compound	symmetry	case	functional	magnetic moment [μ_B/atom]
cesium praseodymium cadmium selenide (CsPrCdSe₃)	No. 63	-3% biaxial strain parallel to (001)	HISS	0.33
rubidium lithium nickel fluoride (Rb₂LiNiF₆)	No. 225	ferromagnetic order	PBEsol+SOC	0.10
PrScOS₂	No. 129	-	DFT (PBEsol)	0.35
cesium iron fluoride (CsFeF₆)	No. 148	-	hybrid DFT (HSE06)	0.38